Simulation summary

* Fe3PdN [Pm-3m], (100) surface: r2SCAN surface energy σ 1.8 J/m^2
* (113) Cu9Au2Ge surface [No. 123]: r2SCAN surface energy σ 1.2 J/m^2
* (001) HfBi surface [No. 129]: r2SCAN+D4 surface energy σ 0.2 J/m^2
* (112) MnNi2 surface [No. 123]: r2SCAN surface energy σ 2.3 J/m^2